[r²SCAN+rVV10] freestanding Hf0.5Zr0.5O2 membrane with (011) faces and 8 cation layers, derived from the polar oIII polymorph (Pca2_1), polar axis c, Hf and Zr in alternate planes, with 2 × (O replaced by 2 F) on each face per 37 Å² cell (remark: not checked against measurements): effective coordination number in cation layer 1, counted from the positively polarized surface = 5.5, effective coordination number in cation layer 2, counted from the positively polarized surface = 6.9, effective coordination number in cation layer 3, counted from the positively polarized surface = 6.5, effective coordination number in cation layer 4, counted from the positively polarized surface = 6.5, effective coordination number in cation layer 5, counted from the positively polarized surface = 6.4, effective coordination number in cation layer 6, counted from the positively polarized surface = 6.5